compound, symmetry, case, theory, κ-weighted median phonon group velocity for transport along the most conductive direction [km/s], median τ of heat-carrying phonons along the κ_max direction [ps]
CuTeSeCl, #14, at 300 K, r²SCAN+rVV10, 1.4, 17